Calculated properties

Compound	Symmetry	Case	Method	Result
FeNbO<sub>6</sub>Pb<sub>2</sub>	P4/mmm	-0.8% biaxial strain in the (001) plane	MACE-MPA-0 (machine-learned potential)	energy relative to the unstrained structure 1.598 meV/atom; mean in-plane stress (negative in compression) -2.431 GPa
rutile O<sub>2</sub>Sn	-	+3.38% shear strain between [100] and [001]	PET-OMat-S (machine-learned potential)	energy relative to the unstrained structure 3.807 meV/atom; shear component of the stress tensor 2.857 GPa
Hf<sub>2</sub>N<sub>4</sub>Si	Fd-3m	+1% biaxial strain in the (111) plane	PET-MAD-S 1.6 (machine-learned potential)	energy relative to the unstrained structure 3.981 meV/atom; mean in-plane stress (negative in compression) 5.507 GPa
ordered ZnSe<sub>0.5</sub>Te<sub>0.5</sub>	R3m	+3% uniaxial strain along [0001], other dimensions held	DFT (PBEsol)	energy relative to the unstrained structure 6.759 meV/atom; σ<sub>uniaxial</sub> (tensile > 0) 2.969 GPa